Computed values

Calculations on the reaction chd* → cyclo[CH2CHCHCHCHCH]* + H* on Rh(111) precovered with 11.9 H per nm² (1.01 nm² cell, chd: 1,3-cyclohexadiene) with rev-vdW-DF2 yield a C-H bond length in the transition state (breaking bond) of 1.37 Å, an abs(ν_imag) at the TS, rigid slab of 267 cm^-1, a Q_ads^TS (Bader, net) of -0.01 e and a ZPE correction to the forward barrier of -0.12 eV.
With rev-vdW-DF2, we obtain for the reaction Ir(MeCp)(cod)* + O* → Ir(cyclo[C(CH2)CHCHCHCH])(cod)* + OH* on Ir(111) precovered with 7.4 O per nm² (1.61 nm² cell, cod: 1,5-cyclooctadiene) (remark: the barrier may be too high, as the path starts above the reactants' lowest state) a C-H bond length in the transition state (breaking bond) of 1.27 Å, a H···O distance in the TS geometry (bond making) of 1.31 Å, an abs(ν_imag) at the TS, rigid slab of 995 cm^-1, a Q_ads^TS (Bader, net) of 0.11 e and a ZPE correction to the forward barrier of -0.11 eV.
With rev-vdW-DF2, we obtain for CH3OH* → CH2OH* + H* on Mo(110) precovered with 10.7 O/nm² (supercell area of 1.12 nm²) (remark: the layer has a lower arrangement that the search missed) a C-H bond length in the transition state (breaking bond) of 1.48 Å, an abs(ν_imag) at the TS, rigid slab of 1029 cm^-1, a Q_ads^TS (Bader, net) of -0.23 e and a ZPE correction to the forward barrier of -0.16 eV.
With rev-vdW-DF2, we obtain for the reaction CH4* → CH3* + H* on Si-terminated C54-TiSi2(111) precovered with 10.3 CH3 per nm² (supercell area of 1.36 nm²) (remark: the layer has a lower arrangement that the search missed; the barrier may be too high, as the path starts above the reactants' lowest state; the surface itself rearranges; counts from the reactant's rearranged layer; the top may be too high, as its layer is in a higher form than the reactant's; may include a further rebuilding of the surface) a C-H bond length in the transition state (breaking bond) of 1.62 Å, an abs(ν_imag) at the TS, rigid slab of 1018 cm^-1, a Q_ads^TS (Bader, net) of -0.60 e and a ZPE correction to the forward barrier of -0.08 eV.
Calculations on the reaction CH3N(CH2)CH2CH2N(CH3)CH3* → CH3N(CH3)CH2CH2N(CH2)CH2* + H* on Co/Si-terminated CoSi2(110) with rev-vdW-DF2 (remark: the barrier may be too low, as DFT didn't follow the whole path) yield a C-H bond length in the transition state (breaking bond) of 1.58 Å, an abs(ν_imag) at the TS, rigid slab of 628 cm^-1, a Q_ads^TS (Bader, net) of -1.09 e and a ZPE correction to the forward barrier of -0.18 eV.
Calculations on the dissociation of adsorbed CH3CH2OH into adsorbed CH3CHOH and H on Ru(0001) with 1.9 preadsorbed Cp ligands per nm² (supercell area of 1.59 nm²) with rev-vdW-DF2 yield a C-H bond length in the transition state (breaking bond) of 1.49 Å, an abs(ν_imag) at the TS, rigid slab of 946 cm^-1, a Q_ads^TS (Bader, net) of -0.18 e and a ZPE correction to the forward barrier of -0.17 eV.
Calculations on the reaction CoCp(CO)2* → Co(cyclo[CCHCHCHCH])(CO)2* + H* on Co/Si-terminated CoSi(100) precovered with 20.5 Co per nm² (supercell area of 1.56 nm²) with rev-vdW-DF2 yield a C-H bond length in the transition state (breaking bond) of 1.69 Å, an abs(ν_imag) at the TS, rigid slab of 532 cm^-1, a Q_ads^TS (Bader, net) of -1.81 e and a ZPE correction to the forward barrier of -0.17 eV.
With rev-vdW-DF2, we obtain for the reaction cyclo[C(CHCH)CHCHCHCH]* → cyclo[C(CHC)CHCHCHCH]* + H* on Al/Ru-terminated RuAl(110) a C-H bond length in the transition state (breaking bond) of 1.44 Å, an abs(ν_imag) at the TS, rigid slab of 725 cm^-1, a Q_ads^TS (Bader, net) of -1.33 e and a ZPE correction to the forward barrier of -0.15 eV.